Calculated properties

rVV10 predicts that monoclinic SeF4 (space group P21) (2 GPa) has a theoretical smallest direct gap of 4.480 eV.
LDA gives Ag2AlBTe2Se2 (space group C2) (remark: doubtful: it includes the strain energy of another functional's geometry) an energy of mixing from Ag2AlBSe4 and Ag2AlBTe4 in the I-4 structure of 14.93 meV/atom.